DFT results

r²SCAN gives FNaNb<sub>6</sub>O<sub>15</sub> [Amm2, no. 38] a ⟨q<sub>Bader</sub>⟩(Na) of 0.91 e, a ⟨q<sub>Bader</sub>⟩(Nb) of 2.92 e, a ⟨q<sub>Bader</sub>⟩(O) of -1.18 e and a ⟨q<sub>Bader</sub>⟩(F) of -0.71 e.
r²SCAN gives Ba<sub>4</sub>GaNb<sub>3</sub>O<sub>12</sub> [Im-3m, no. 229] a ⟨q<sub>Bader</sub>⟩(Ba) of 1.58 e, a ⟨q<sub>Bader</sub>⟩(Ga) of 1.99 e, a ⟨q<sub>Bader</sub>⟩(Nb) of 2.58 e and a ⟨q<sub>Bader</sub>⟩(O) of -1.34 e.
r²SCAN gives HHfSb [P-6m2, no. 187] a ⟨q<sub>Bader</sub>⟩(Hf) of 1.69 e, a ⟨q<sub>Bader</sub>⟩(Sb) of -1.10 e and a ⟨q<sub>Bader</sub>⟩(H) of -0.59 e.
r2SCAN+rVV10 gives NaYMgCl₆ [P3̄1c, No. 163] a ⟨q<sub>Bader</sub>⟩(Na) of 0.89 e, a ⟨q<sub>Bader</sub>⟩(Y) of 2.19 e, a ⟨q<sub>Bader</sub>⟩(Mg) of 1.74 e and a ⟨q<sub>Bader</sub>⟩(Cl) of -0.80 e.
r²SCAN predicts that Cu<sub>5</sub>La<sub>2</sub>Pd<sub>5</sub> [Pmmm, no. 47] has a ⟨q<sub>Bader</sub>⟩(La) of 1.60 e, a ⟨q<sub>Bader</sub>⟩(Pd) of -0.56 e and a ⟨q<sub>Bader</sub>⟩(Cu) of -0.08 e.
r²SCAN predicts that Mg4Pd2In [P63/mmc] has a ⟨q<sub>Bader</sub>⟩(Mg) of 1.52 e, a ⟨q<sub>Bader</sub>⟩(Pd) of -2.07 e and a ⟨q<sub>Bader</sub>⟩(In) of -1.93 e.
r²SCAN predicts that AsO<sub>4</sub>TlZn [P2<sub>1</sub>, no. 4] has a ⟨q<sub>Bader</sub>⟩(Tl) of 0.83 e, a ⟨q<sub>Bader</sub>⟩(Zn) of 1.37 e, a ⟨q<sub>Bader</sub>⟩(As) of 2.81 e and a ⟨q<sub>Bader</sub>⟩(O) of -1.25 e.
r²SCAN gives Nd4B4O11F2 [C2/c] a ⟨q<sub>Bader</sub>⟩(Nd) of 2.31 e, a ⟨q<sub>Bader</sub>⟩(B) of 2.42 e, a ⟨q<sub>Bader</sub>⟩(O) of -1.57 e and a ⟨q<sub>Bader</sub>⟩(F) of -0.84 e.
r²SCAN gives GaMgPd<sub>2</sub>Zn [P2<sub>1</sub>/m, no. 11] a ⟨q<sub>Bader</sub>⟩(Mg) of 1.60 e, a ⟨q<sub>Bader</sub>⟩(Pd) of -0.93 e, a ⟨q<sub>Bader</sub>⟩(Zn) of 0.08 e and a ⟨q<sub>Bader</sub>⟩(Ga) of 0.19 e.
r²SCAN gives F<sub>6</sub>O<sub>10</sub>Pr<sub>4</sub>Se<sub>3</sub> [C2/c, no. 15] a ⟨q<sub>Bader</sub>⟩(Pr) of 2.41 e, a ⟨q<sub>Bader</sub>⟩(Se) of 2.39 e, a ⟨q<sub>Bader</sub>⟩(O) of -1.19 e and a ⟨q<sub>Bader</sub>⟩(F) of -0.82 e.
r²SCAN predicts that B<sub>2</sub>Fe<sub>2</sub>Ni [P4/mbm, no. 127] has a ⟨q<sub>Bader</sub>⟩(Fe) of 0.60 e, a ⟨q<sub>Bader</sub>⟩(Ni) of -0.08 e and a ⟨q<sub>Bader</sub>⟩(B) of -0.56 e.
r²SCAN gives Al<sub>3</sub>Pd<sub>4</sub>Ti [R-3m, no. 166] a ⟨q<sub>Bader</sub>⟩(Ti) of 1.52 e, a ⟨q<sub>Bader</sub>⟩(Pd) of -1.65 e and a ⟨q<sub>Bader</sub>⟩(Al) of 1.69 e.